Relaxed structures from a DFT study of randomly placed Cr atoms on Ti sites in TiSi2 (Fddd); 11.9 per 100 lattice sites, or 36% of the Ti sites, begun with parallel moments

They can include metastable forms, forms that only their symmetry keeps from distorting, and reference structures, such as a clean host or a free molecule. Many lattices were held, and may come from another functional. Learned potentials proposed many of the starting structures, and made any amorphous part.

A periodic cell (25 Cr, 140 Si and 45 Ti atoms), relaxed in PBEsol with the lattice free:
210
Lattice="-4.6128 -12.0313 4.2203 4.6065 3.9974 12.6168 -11.5419 8.0199 4.2071" pbc="T T T"
Si -1.121 -3.307 2.074
Ti -3.455 -2.003 2.149
Si -3.484 0.72 2.111
Si -1.114 -0.692 2.167
Si -4.577 -10.71 4.213
Cr -4.6 -8.051 4.224
Si -4.612 -5.339 4.244
Cr -6.897 -4.065 4.22
Ti -2.334 -3.993 4.196
Si -2.298 -1.293 4.243
Ti -4.613 0.024 4.232
Cr 0.089 0.023 4.179
Si -6.929 1.281 4.222
Si -2.282 1.365 4.187
Si -9.234 2.697 4.197
Si -4.614 2.741 4.177
Ti -6.921 4.017 4.172
Si -9.246 5.336 4.217
Si -2.384 -6.753 4.254
Si -4.666 -2.749 4.26
Si -6.901 -1.328 4.271
Ti -5.751 -10.03 6.299
Si -8.07 -8.711 6.305
Si -3.492 -8.7 6.295
Si -10.34 -7.369 6.265
Si -5.76 -7.289 6.314
Ti -8.065 -6.005 6.323
Si -10.393 -4.724 6.275
Si -5.789 -4.722 6.299
Si -1.195 -4.715 6.289
Si -8.032 -3.3 6.27
Si -3.49 -3.347 6.322
Ti -10.389 -2.009 6.323
Cr -5.768 -1.999 6.332
Ti -1.14 -2.003 6.335
Si -12.716 -0.728 6.288
Si -8.047 -0.678 6.337
Si -3.476 -0.703 6.333
Si -10.378 0.719 6.304
Si -5.791 0.709 6.328
Si -1.096 0.737 6.251
Ti -12.722 1.999 6.325
Ti -3.444 1.992 6.289
Cr 1.164 1.983 6.264
Cr -8.072 2.063 6.298
Si -10.385 3.307 6.274
Si -5.753 3.358 6.311
Si -1.159 3.354 6.309
Si -8.033 4.719 6.296
Si -3.46 4.708 6.289
Cr -5.772 5.992 6.257
Cr -3.549 -6.032 6.352
Ti -10.339 6.022 6.351
Cr -6.917 -8.033 8.408
Ti -2.355 -8.023 8.447
Si -9.241 -6.726 8.427
Si -2.343 -5.346 8.377
Cr -13.812 -4.028 8.435
Ti -9.244 -4.005 8.407
Ti -4.63 -4.022 8.428
Si -6.91 -2.716 8.381
Si -2.312 -2.71 8.422
Si -9.249 -1.285 8.432
Si -4.641 -1.305 8.401
Ti -11.569 0.036 8.418
Ti -2.267 0.009 8.404
Si -9.215 1.331 8.37
Si 0.04 1.324 8.37
Si -4.616 1.357 8.413
Si -11.56 2.727 8.394
Si -2.293 2.722 8.388
Si 2.249 2.695 8.374
Si -6.927 2.756 8.372
Cr -4.637 4.033 8.378
Cr -0.036 3.994 8.428
Ti -9.219 4.063 8.376
Si -2.321 5.296 8.39
Si -11.54 5.393 8.422
Si -6.912 5.36 8.384
Si -4.607 -9.337 8.452
Si -4.656 -6.77 8.463
Si -6.905 -5.365 8.463
Si -11.545 -5.276 8.455
Si -11.595 -2.733 8.465
Si -13.84 -1.332 8.453
Si 0.055 -1.283 8.469
Ti -6.935 0.021 8.453
Si -9.178 6.769 8.452
Ti -1.167 -6.054 10.519
Cr -5.821 -6.042 10.534
Si -8.115 -4.754 10.508
Si -12.694 -4.66 10.546
Si -3.483 -4.739 10.527
Si -5.792 -3.386 10.532
Si -14.956 -3.272 10.507
Si -1.118 -3.314 10.505
Ti -8.13 -2.051 10.521
Ti -3.45 -2.02 10.524
Cr 1.213 -1.987 10.511
Si -10.424 -0.717 10.545
Si -5.788 -0.715 10.537
Si -12.742 0.656 10.538
Si -3.465 0.698 10.527
Ti -10.419 2.017 10.491
Ti -5.807 1.99 10.514
Ti -1.162 2.019 10.504
Si -3.5 3.327 10.455
Si 1.119 3.286 10.486
Si -8.096 3.356 10.492
Si -5.786 4.741 10.479
Si -1.153 4.736 10.482
Si -10.367 4.753 10.512
Cr -8.066 6.019 10.489
Ti -3.482 6.04 10.512
Si -5.828 7.278 10.471
Si -10.383 7.371 10.5
Si -8.071 8.669 10.491
Si -3.528 -7.368 10.589
Si -10.451 -3.34 10.565
Cr -12.752 -1.978 10.55
Si -1.103 -0.709 10.568
Si -8.143 0.69 10.573
Si 1.125 0.671 10.569
Si -2.328 -6.74 12.641
Si -9.292 -5.367 12.573
Si -4.649 -5.388 12.589
Si 0.043 -5.31 12.614
Cr -11.589 -3.984 12.635
Ti -6.971 -4.036 12.63
Ti -2.286 -4.028 12.625
Si -13.848 -2.718 12.633
Si -9.301 -2.697 12.643
Si -4.624 -2.745 12.627
Si 0.06 -2.706 12.57
Si -11.58 -1.369 12.607
Si -6.98 -1.32 12.619
Si -2.274 -1.314 12.636
Cr -9.285 -0.039 12.625
Ti -4.627 -0.02 12.648
Cr 0.002 -0.011 12.645
Si -11.543 1.269 12.615
Si -6.954 1.281 12.634
Si -2.289 1.282 12.63
Si 2.288 1.262 12.641
Si -9.253 2.686 12.606
Si -4.628 2.698 12.61
Si -0.008 2.678 12.634
Ti -11.539 3.994 12.589
Ti -6.95 3.987 12.624
Ti -2.322 4 12.607
Ti 2.308 4.017 12.641
Si -9.213 5.307 12.614
Si -6.94 6.706 12.623
Ti -4.629 7.999 12.619
Si -6.928 9.272 12.642
Si -4.648 5.296 12.657
Si -0.033 5.334 12.668
Si -2.266 6.708 12.665
Ti -9.216 8.018 12.65
Si -1.157 -7.357 14.725
Ti -3.468 -6.025 14.749
Si -8.097 -3.299 14.737
Si 1.153 -3.323 14.715
Ti -1.136 -2.054 14.723
Ti -5.774 -1.997 14.708
Si 1.125 -0.753 14.688
Si -12.725 -0.74 14.735
Si -8.092 -0.694 14.728
Si -10.37 0.717 14.689
Si -1.15 0.691 14.74
Ti -8.083 2.037 14.716
Ti -3.467 1.986 14.743
Si -5.782 3.347 14.726
Si -1.172 3.293 14.746
Si -8.109 4.733 14.748
Si -3.46 4.697 14.734
Si -3.483 7.262 14.718
Ti -8.103 10.004 14.733
Si -5.749 -4.724 14.764
Si -1.119 -4.729 14.765
Si -3.464 -3.328 14.758
Ti -10.397 -1.995 14.765
Si -3.437 -0.713 14.774
Si -5.802 0.695 14.767
Si -10.363 3.341 14.752
Cr -5.799 5.98 14.754
Cr -1.159 6.018 14.773
Si -8.048 7.288 14.764
Si -5.791 8.652 14.774
Si -2.31 -5.306 16.84
Cr -4.588 -4.01 16.825
Si -6.899 -2.694 16.818
Si -2.311 -2.705 16.836
Si -4.617 -1.354 16.829
Ti -11.535 -0.029 16.831
Cr -6.925 -0.017 16.827
Si -9.189 1.298 16.819
Si -4.623 1.259 16.837
Si -6.931 2.675 16.836
Cr -9.212 3.992 16.822
Ti -4.603 3.967 16.841
Si -6.926 5.327 16.809
Si -9.258 6.67 16.803
Cr -6.932 7.986 16.849
Si -9.186 -1.309 16.862
Si -6.91 10.671 16.853
Si -8.075 0.689 18.939
Ti -10.369 1.948 18.92
Ti -8.059 -2.09 18.96
Si -10.36 -0.761 18.991

A periodic cell (25 Cr, 140 Si and 45 Ti atoms), relaxed in PBEsol with the lattice free:
210
Lattice="-11.5447 -4.0124 0.0029 2.3071 -12.0381 8.4174 -2.3108 8.0208 12.6203" pbc="T T T"
Ti -10.359 -6.072 2.096
Si -8.018 -4.742 2.148
Si -5.727 -3.368 2.062
Si -1.184 -3.375 2.141
Si -10.382 -3.339 2.113
Ti -8.052 -2.045 2.089
Ti -3.453 -2.004 2.089
Si -5.785 -0.705 2.066
Si -1.137 -0.733 2.112
Si -0.063 -5.34 4.138
Ti -9.196 -8.052 4.173
Si -6.874 -6.749 4.184
Si -2.348 -6.672 4.24
Si -4.587 -5.353 4.227
Ti -6.869 -4.028 4.24
Cr -2.343 -4.025 4.2
Si -4.571 -2.757 4.218
Si -9.204 -2.732 4.223
Si -0.011 -2.729 4.217
Si -2.3 -1.36 4.242
Si -11.549 -1.296 4.218
Si -6.923 -1.302 4.204
Ti -4.625 -0.015 4.233
Si -2.305 1.292 4.231
Si -9.188 -5.347 4.269
Ti -11.512 -4.033 4.264
Si -1.209 -4.717 6.247
Si -8.039 -11.362 6.296
Ti -10.412 -10.025 6.289
Cr -5.752 -10.03 6.293
Ti -1.199 -10.034 6.325
Si -8.039 -8.696 6.3
Si -3.526 -8.694 6.268
Si 1.17 -8.729 6.336
Si -10.331 -7.322 6.303
Si -5.723 -7.34 6.28
Si -1.212 -7.311 6.33
Cr -7.989 -6.043 6.3
Cr -3.498 -6.027 6.315
Si -5.717 -4.761 6.346
Si -3.45 -3.354 6.334
Ti -10.394 -2.015 6.319
Ti -5.754 -2.034 6.33
Si -8.095 -0.675 6.306
Si -5.796 0.682 6.34
Ti -3.46 2.022 6.342
Si -10.324 -4.718 6.394
Si -8.084 -3.375 6.357
Ti -1.13 -2.015 6.371
Si -3.443 -0.745 6.387
Si -10.435 0.723 6.351
Si -1.16 0.708 6.383
Si -1.135 3.337 6.362
Si -2.396 -5.294 8.342
Si -9.213 -14.755 8.378
Si -2.317 -13.39 8.406
Si -6.904 -13.344 8.392
Cr -4.626 -12.081 8.394
Ti -9.215 -12.003 8.409
Ti -0.009 -12.045 8.415
Si -6.873 -10.741 8.359
Si -2.363 -10.742 8.437
Si -9.244 -9.278 8.408
Si -4.657 -9.311 8.358
Si -0.02 -9.332 8.429
Ti -6.941 -7.998 8.415
Ti -2.377 -8.02 8.411
Si -9.223 -6.665 8.419
Si -4.663 -6.674 8.405
Si -0.031 -6.69 8.417
Si -6.937 -5.311 8.413
Cr -4.66 -4.02 8.401
Ti -0.028 -3.968 8.39
Si -11.543 -2.667 8.434
Si -6.914 -2.749 8.416
Si -9.255 -1.32 8.416
Ti -6.924 -0.056 8.449
Cr -11.537 0.022 8.44
Si -9.229 1.297 8.407
Si -6.936 2.707 8.421
Si -2.279 2.682 8.435
Ti -4.611 3.985 8.383
Si -11.508 -5.288 8.479
Cr -9.2 -4.008 8.46
Si -2.379 -2.66 8.462
Si -4.593 -1.354 8.47
Cr -2.295 0.003 8.453
Si -4.619 1.279 8.457
Si -8.069 -12.743 10.512
Si -5.76 -11.331 10.474
Si -1.172 -11.339 10.538
Ti -8.072 -10.024 10.498
Ti -3.508 -10.004 10.532
Ti 1.153 -10.032 10.516
Si -10.379 -8.66 10.55
Si -5.795 -8.699 10.503
Si -1.183 -8.682 10.521
Si -8.121 -7.291 10.536
Si -3.527 -7.281 10.499
Si 1.143 -7.281 10.524
Cr -10.384 -5.974 10.518
Cr -5.864 -6.022 10.504
Ti -1.189 -5.951 10.507
Si -8.079 -4.728 10.521
Si -3.536 -4.654 10.452
Si -5.787 -3.378 10.497
Si -10.382 -3.334 10.476
Si -1.175 -3.279 10.518
Ti -8.072 -1.999 10.486
Si -10.379 -0.704 10.519
Si -5.744 -0.7 10.537
Si -1.199 -0.692 10.512
Si -12.686 0.702 10.478
Si -3.465 0.654 10.525
Cr -5.778 1.949 10.51
Ti -10.357 2.051 10.532
Si -3.49 3.304 10.509
Si -5.778 4.685 10.519
Cr -3.473 5.984 10.482
Cr -3.495 -2.001 10.553
Si -8.064 0.731 10.555
Ti -1.148 2.007 10.555
Si -8.022 3.281 10.576
Ti -6.949 -12.018 12.634
Si -6.942 -9.298 12.649
Si -2.317 -9.345 12.629
Cr -9.197 -8.009 12.612
Ti -4.65 -8.011 12.618
Ti 0.003 -8.03 12.631
Si -6.943 -6.687 12.592
Si -2.323 -6.711 12.596
Si -9.242 -5.332 12.6
Si -4.694 -5.276 12.552
Ti -11.564 -4.009 12.614
Cr -6.932 -3.988 12.589
Ti -2.336 -4.023 12.607
Si -9.219 -2.707 12.601
Si -4.65 -2.732 12.584
Si 0.031 -2.699 12.571
Si -11.495 -1.314 12.627
Si -6.974 -1.3 12.62
Si -2.343 -1.314 12.601
Cr -9.187 0.003 12.578
Si -11.505 1.283 12.593
Si -6.912 1.342 12.64
Si -4.657 2.729 12.606
Ti -11.507 3.961 12.633
Cr -6.855 4.012 12.62
Ti -2.315 3.983 12.599
Si -9.199 5.337 12.611
Si -4.606 5.284 12.582
Si -2.319 6.711 12.577
Si -9.249 -10.686 12.663
Si -4.656 -10.742 12.676
Si 0.055 -5.315 12.657
Ti -4.655 -0.008 12.659
Si -2.346 1.282 12.687
Si -9.145 2.641 12.693
Cr -10.4 -10.016 14.745
Cr -5.837 -10.031 14.742
Si -8.112 -8.724 14.713
Si -3.517 -8.738 14.719
Si -10.358 -7.363 14.679
Si -5.808 -7.315 14.732
Si -1.148 -7.327 14.709
Ti -8.085 -5.996 14.746
Ti -3.495 -6.023 14.694
Si -10.402 -4.745 14.725
Si -5.775 -4.716 14.712
Si -1.154 -4.722 14.713
Si -8.039 -3.268 14.671
Ti -10.356 -2.025 14.736
Ti -5.785 -1.956 14.697
Ti -1.158 -2.048 14.727
Si -12.71 -0.73 14.703
Si -8.072 -0.653 14.724
Si -3.482 -0.677 14.74
Si -10.307 0.676 14.668
Cr -3.559 1.994 14.709
Si -5.771 3.286 14.735
Si -3.52 -3.312 14.753
Si -5.817 0.746 14.774
Si -1.174 0.658 14.751
Cr -8.014 2.031 14.755
Si -9.259 -9.369 16.791
Si -4.607 -6.727 16.826
Si 0.013 -6.742 16.801
Si -6.901 -5.279 16.832
Si -2.308 -5.345 16.834
Ti -9.215 -4.02 16.797
Ti -0.009 -4.024 16.805
Si -11.536 -2.722 16.825
Si -6.927 -2.676 16.84
Si -2.346 -2.739 16.845
Si -9.16 -1.286 16.847
Si -4.667 -1.319 16.839
Cr -6.929 0.004 16.813
Ti -6.932 -8.024 16.864
Si -9.266 -6.736 16.866
Si -11.536 -5.339 16.876
Cr -4.659 -4.009 16.873
Ti -2.343 -0.022 16.869
Si -10.401 -8.704 18.924
Si -8.095 -7.291 18.948
Ti -5.767 -6.028 18.921
Si -8.069 -4.668 18.949
Si -3.479 -4.74 18.898
Si -1.155 -3.366 18.928
Cr -10.362 -6.005 18.95
Si -5.811 -3.282 18.951

A periodic cell (25 Cr, 140 Si and 45 Ti atoms), relaxed in PBEsol with the lattice free:
210
Lattice="-11.5449 -0.0001 -4.2086 -2.3062 -12.0335 8.4093 -2.306 8.0248 12.6173" pbc="T T T"
Si -10.356 0.679 -2.163
Cr -10.335 -2.008 -2.108
Si -8.087 -0.69 -2.137
Ti -9.195 -4.012 -0.001
Si -11.489 -2.724 -0.039
Si -6.888 -2.677 -0.034
Si -9.212 -1.28 -0.046
Si -4.631 -1.308 -0.015
Ti -11.525 0.008 -0.001
Cr -6.937 -0.006 -0.042
Ti -2.29 0.011 0.016
Si -9.224 1.282 -0.004
Si -11.506 -5.313 0.055
Si -5.793 -0.676 2.042
Si -8.045 0.701 2.05
Si -12.677 -7.365 2.08
Cr -10.355 -6.064 2.074
Si -8.094 -4.769 2.11
Si -10.406 -3.355 2.149
Si -5.744 -3.311 2.052
Ti -8.082 -2.055 2.083
Ti -12.673 -1.989 2.087
Ti -3.457 -1.975 2.078
Si -10.373 -0.684 2.1
Si -1.12 -0.702 2.103
Si -12.692 0.72 2.104
Si -3.496 0.737 2.108
Cr -10.368 1.996 2.062
Cr -5.764 2.03 2.107
Si -12.703 3.311 2.092
Si -12.646 -4.724 2.161
Si -11.563 -9.38 4.148
Si -6.895 1.288 4.139
Si -9.257 2.724 4.137
Ti -9.225 -8.086 4.197
Si -11.513 -6.703 4.15
Si -9.264 -5.323 4.197
Si -4.612 -5.334 4.21
Cr -11.501 -4.022 4.239
Ti -6.945 -4.025 4.188
Ti -2.269 -4.028 4.209
Si -9.251 -2.743 4.235
Si -4.615 -2.717 4.181
Si -11.523 -1.335 4.224
Si -6.92 -1.301 4.192
Si -2.307 -1.311 4.203
Ti -9.201 0.005 4.205
Ti -4.626 -0.015 4.198
Si -11.52 1.33 4.157
Si -2.327 1.329 4.248
Si -4.624 2.721 4.201
Ti -6.938 3.987 4.211
Ti -11.557 4.067 4.197
Si -6.945 -6.746 4.274
Cr -5.739 -10.089 6.296
Ti -10.356 -9.983 6.32
Si -3.458 -8.773 6.283
Si -12.685 -8.735 6.281
Si -10.339 -7.274 6.28
Ti -3.467 -6.053 6.34
Ti -12.653 -6.02 6.32
Cr -8.125 -5.992 6.286
Si -10.358 -4.72 6.331
Si -5.815 -4.744 6.291
Si -12.669 -3.317 6.277
Si -3.453 -3.335 6.306
Ti -5.792 -2.036 6.315
Si -12.685 -0.686 6.331
Si -3.462 -0.65 6.311
Si -10.367 0.736 6.302
Si -5.784 0.702 6.32
Ti -12.696 2.034 6.31
Ti -8.066 2.019 6.253
Cr -3.481 2.01 6.32
Si -10.359 3.328 6.326
Si -5.753 3.331 6.3
Si -8.119 4.72 6.314
Si -12.722 4.762 6.321
Si -8.064 -11.299 6.358
Si -8.05 -8.69 6.367
Si -5.803 -7.386 6.365
Si -8.105 -3.353 6.37
Ti -10.368 -1.977 6.359
Si -8.052 -0.718 6.365
Si -2.27 -10.757 8.349
Si -6.92 -10.661 8.435
Si -13.84 -9.324 8.425
Si -4.664 -9.321 8.36
Ti -11.495 -8.028 8.377
Cr -6.961 -8.007 8.419
Ti -2.318 -8.024 8.388
Si -13.844 -6.711 8.399
Si -9.222 -6.69 8.388
Si -4.67 -6.716 8.439
Si -7.006 -5.346 8.351
Si -2.279 -5.318 8.434
Ti -13.848 -4.004 8.433
Cr -9.278 -3.981 8.423
Ti -4.66 -4.01 8.411
Si -2.292 -2.705 8.404
Si -13.849 -1.304 8.448
Si -4.641 -1.286 8.411
Ti -11.5 0 8.439
Cr -6.904 0.036 8.416
Ti -2.307 0.008 8.428
Si -13.852 1.289 8.41
Si -9.172 1.311 8.402
Si -4.617 1.3 8.382
Si -11.501 2.734 8.414
Si -6.947 2.701 8.395
Si -2.331 2.73 8.37
Ti -13.845 3.986 8.415
Cr -9.22 4.04 8.431
Ti -4.646 4.008 8.435
Si -6.919 5.302 8.372
Si -11.557 5.366 8.423
Si -13.817 6.735 8.418
Si -9.27 6.674 8.387
Si -9.174 -9.333 8.455
Si -11.485 -5.29 8.457
Si -11.53 -2.715 8.465
Si -6.99 -2.665 8.471
Si -9.177 -1.33 8.485
Si -2.361 5.377 8.461
Ti -3.467 -10.036 10.484
Si -10.367 -8.706 10.498
Si -5.832 -8.714 10.472
Si -12.668 -7.352 10.48
Si -8.093 -7.319 10.48
Si -3.471 -7.33 10.517
Cr -10.345 -6.04 10.496
Ti -5.833 -5.97 10.517
Si -12.671 -4.68 10.529
Si -8.142 -4.72 10.457
Si -3.459 -4.696 10.517
Si -10.347 -3.357 10.505
Si -5.81 -3.275 10.523
Cr -12.709 -2 10.527
Ti -3.474 -2.004 10.517
Si -5.802 -0.697 10.495
Si -12.689 0.638 10.513
Si -8.061 0.686 10.516
Ti -10.349 2.006 10.521
Ti -5.788 2.033 10.491
Si -8.065 3.287 10.503
Si -12.669 3.371 10.523
Si -3.475 3.372 10.519
Si -10.362 4.739 10.468
Si -5.797 4.728 10.542
Cr -3.463 6.023 10.543
Ti -8.071 6.065 10.473
Si -5.735 7.354 10.522
Cr -8.061 -1.992 10.561
Si -10.325 -0.722 10.567
Si -3.497 0.702 10.554
Ti -4.649 -8.009 12.616
Si -11.516 -6.701 12.562
Si -13.895 -5.268 12.609
Si -9.237 -5.298 12.601
Si -4.638 -5.307 12.624
Ti -11.552 -3.983 12.647
Ti -6.958 -4.019 12.595
Si -13.881 -2.701 12.627
Si -9.225 -2.689 12.574
Si -11.556 -1.307 12.596
Si -6.926 -1.282 12.611
Ti -13.87 -0.008 12.573
Cr -9.223 -0.014 12.622
Cr -4.656 -0.026 12.601
Si -11.528 1.287 12.642
Si -6.927 1.294 12.601
Si -9.185 2.685 12.616
Si -4.637 2.685 12.612
Cr -6.909 4.019 12.589
Si -4.598 5.317 12.59
Si -6.976 -6.739 12.659
Si -4.651 -2.651 12.664
Si -5.792 -7.299 14.739
Ti -12.72 -5.98 14.678
Cr -8.076 -6.001 14.747
Ti -3.467 -6.015 14.723
Si -10.366 -4.742 14.71
Si -5.781 -4.681 14.747
Si -15.034 -4.65 14.695
Si -8.063 -3.321 14.725
Cr -15.009 -1.998 14.696
Ti -10.4 -2.037 14.74
Cr -5.816 -2.009 14.699
Si -12.721 -0.67 14.7
Si -8.089 -0.741 14.705
Si -3.539 -0.709 14.685
Si -10.364 0.676 14.71
Si -5.779 0.675 14.668
Ti -8.075 1.977 14.735
Ti -3.449 2.012 14.725
Si -5.785 3.295 14.683
Si -3.442 4.721 14.715
Si -12.764 -3.295 14.772
Si -3.504 -3.296 14.754
Si -6.913 -5.295 16.839
Cr -13.876 -4.039 16.806
Ti -9.221 -4.028 16.84
Cr -4.645 -3.995 16.803
Si -11.565 -2.73 16.849
Si -6.9 -2.726 16.807
Si -4.625 -1.381 16.802
Ti -6.933 -0.008 16.827
Si -4.626 1.276 16.809
Si -9.217 -1.307 16.894
Si -5.735 -3.337 18.89
